r2SCAN+rVV10 gives monoclinic Bi₂Ba₇KSbTe₃ (P2₁/m, #11) a compression modulus of 24 GPa.
r²SCAN gives Ta2NbAu4 (I4/mmm) a compression modulus of 185 GPa.
r2SCAN+rVV10 gives tetragonal Mg₁₀Li₂N₃F₁₃ (I4/mmm, #139) a compression modulus of 105 GPa.
r2SCAN+D4 predicts that monoclinic PtBiTe (P2₁/m, #11) has a compression modulus of 52 GPa.
GGA-PBEsol gives hexagonal CuScSb (P6₃mc, #186) a compression modulus of 92 GPa.
r²SCAN predicts that orthorhombic IrRu₇B₁₆ (Imm2, #44) has a compression modulus of 297 GPa.
r²SCAN predicts that trigonal Mg₄SrBaN₄ (P3̄m1, #164) has a compression modulus of 97 GPa.
r²SCAN gives tetragonal Al₁₄Tl₃Mn₁₂ (P4/mmm, #123) a compression modulus of 63 GPa.
r2SCAN+rVV10 predicts that r-BN (R3m, #160) has a compression modulus of 146 GPa. Measurements on BN (R3m) find a bulk modulus of 33.4 GPa (rhombohedral, energy-dispersive XRD).
r2SCAN+rVV10 gives Ca2YO3 (I4/mmm) a compression modulus of 136 GPa.
r²SCAN gives rhombohedral Sc₂BiSbO₆ (R3, #146) a compression modulus of 42 GPa.
r²SCAN gives Nb4V3Cr3Si2 (P-6m2) a compression modulus of 217 GPa.